DFT results

compound	symmetry	functional	remark	mean altermagnetic splitting in HSE06 [eV]
Fe2O(AsO4)	P21/c	a test of r²SCAN+U's magnetic order (no splitting calculated)	-	0.000
CuCo(TeO3)2	P21/c	a study of an altermagnet's splitting in HSE06 (with r²SCAN's k-mesh correction)	from a coarse k-mesh	0.042